Simulation summary

alpha-GeSe (Pnma), +0.75% uniaxial strain along [001]
functional: DFT (LDA)
remark: doubtful: it relaxed to a cell whose proportions differ from the given one's by over 8%
strain energy: 0.055 meV per atom
uniaxial stress σ (positive in tension): 0.152 GPa